{"compound": "scandium triiodide", "space_group": "Cmcm, #63", "method": "r²SCAN+D3(BJ)", "ΔE (vs. P63/m phase) [meV atom⁻¹]": -19.99}